Calculated properties

Formula & Symmetry & System & Functional & Remark & Result \\
\hline
orthorhombic TiNbSi$_4$ & Amm2, #38 & neutral missing Si atom (site 2 of 4), 30-atom host supercell, chemical potentials taken from the elemental phases & DFT-PBE & - & defect formation energy -0.2 eV \\
Co2ICl3 & - & sheet & DFT-PBE & - & density of states within about 0.4 eV of the Fermi level 0.696 states/eV per atom; spin polarisation near the Fermi level -75.85 %; largest spin moment on one atom 2.414 μB; energy of mixing from CoCl2 and CoI2 as such sheets 23.62 meV/atom \\
monoclinic NbS$_2$Cl$_2$ & C2/m, #12 & - & rev-vdW-DF2 & - & energy of formation -1.2 eV/atom \\
HfS$_2$ & - & Cl atom occupying a S lattice site in a sheet, site fraction 1/24 & DFT-PBE & - & lattice constant a 3.634 Å; height between the outermost atoms 2.986 Å; mean distance from the doped site to its 3 nearest neighbours 2.709 Å; change in area per atom -0.478 % \\
rutile-type CaBr$_2$(001) slab & - & 11.0 Å thick film & DFT-r2SCAN & - & mean distance to the nearest neighbour 2.822 Å; distance between the film's outermost nuclei 8.853 Å; shortest distance between two atoms 2.778 Å \\
hexagonal TaSiC$_2$ & P6$_3$mc, #186 & neutral Si on the C site (next to 1 Si and 3 Ta), 32-atom host supercell, chemical potentials taken from the elemental phases & PET-MAD-S 1.6 (machine-learned potential) & - & defect formation energy 3.9 eV \\
B2 FeRh(110) slab & - & 10.5 Å thick film & SevenNet-0 (machine-learned potential) & - & surface energy 1.5 J/m2 \\
monoclinic WMoGe$_2$Si$_2$(100) slab & C2/m, #12 & 8.1 Å thick film & DFT-PBE & - & density of states within about 0.2 eV of the Fermi level 0.667 states/eV per atom \\
orthorhombic GaScAl$_2$O$_6$ & Imm2, #44 & P atom occupying an O lattice site (next to 2 Al and 1 Sc), site fraction 1/24 & DFT-r2SCAN & - & calculated widest gap near the Fermi level 1.107 eV; calculated gap between filled and empty levels 1.107 eV \\
trigonal MgLaGa & P31m, #157 & neutral missing La atom, 27-atom host supercell, chemical potentials taken from the elemental phases & DFT-r2SCAN & - & defect formation energy 3.2 eV \\
tetragonal ordered Ba$_{0.5}$Sr$_{0.5}$Bi$_3$ & P4/mmm, #123 & - & DFT-PBEsol & - & volume 32 Å³/atom \\
triclinic Sn$_2$Si$_3$C$_2$Ge$_3$ & P1, #1 & neutral missing C atom (next to 1 Si), 30-atom host supercell, chemical potentials taken from the elemental phases & DFT-r2SCAN & doubtful: it includes the strain energy of another functional's geometry & defect formation energy -0.1 eV \\